Simulation summary

Ru2Cu3Al5 (space group C2/m), (100) surface, 12.1-Å-thick slab
functional: DFT-r2SCAN
E_vac − E_F: 4.6 eV